## Si: silicon with 1 B added and 3 Si removed, in charge state −2, structure b1f721
PBEsol results
relative energy (starting structure = 0): 0.11 eV